Task: estimate the HISS result for beta-PdCu (-1.5% biaxial strain in the (111) plane) (remark: without LO-TO splitting).
Answer: ω_max(Γ) 227 1/cm

Task: estimate the PET-MAD-S 1.6 (machine-learned potential) result for Sn3Si7 in Imm2.
Answer: V/N 24.1 Å^3/atom

Q: What does WC give for Pd2Mg3 in P-3m1?
A: The formation energy per atom is -0.53 eV atom⁻¹.

Q: What does rSCAN give for CaMgSeS in Amm2 (-3.6% uniaxial strain along [010])?
A: The V/N is 23.3 Å^3/atom.

Task: estimate the OFR2 result for Ba2TaNO3 in Cmcm.
Answer: formation energy per atom -2.65 eV atom⁻¹

Task: estimate the r²SCAN+rVV10 result for BaSnBiTaO6 in Cm.
Answer: V/N 15.9 Å^3/atom

Q: What does GGA-PBEsol give for Nb2V2CN3 in P3m1?
A: The c33 is 819.6 GPa, the c44 is 235.2 GPa, the Hill-averaged Poisson ratio is 0.230, the vL (polycrystal) is 9.122 km/s, the polycrystalline transverse sound velocity is 5.400 km/s and the Debye characteristic temperature from elastic data is 835.3 K.

Q: What does HSE06 hybrid DFT give for NaO2Cl in C2/c (+0.5% uniaxial strain along [001])?
A: The calculated smallest valence-to-conduction band gap at the same k-point is 4.292 eV.